First-principles data

Compound  System  Functional  Remark  Binding energy of the Ru 3d5/2 photoemission line (zero at the Fermi level, calibrated using one measured line) [eV]  Ru 3d5/2 core-level shift with respect to the substrate line [eV]  Ru 3d5/2 initial-state shift vs. the substrate line [eV]  Final-state contribution to the Ru 3d5/2 core-level shift relative to the substrate peak [eV]
pristine ruthenium (0001) substrate  surface Ru atom (bonded to 9 Ru, and to 2 C and Pt of the adsorbate; 0.2 Å above the adsorbate-free surface's top heavy atom) beside intact adsorbed Pt(MeCp)Me3, adsorbate coverage of 0.99 per nm²  r2SCAN ΔSCF on r2SCAN+rVV10 geometries  its lab check passed, but had no case like this; partly dissociated, with a bond stretched by over 18%; at best metastable, as a reacted form is lower  279.76  -0.23  -0.19  -0.04